Calculations on tetragonal Zr2PdNi3In2 (space group P-4m2, tetragonal) with PBEsol (remark: without LO-TO splitting) yield a highest zone-center phonon frequency of 209 cm⁻¹.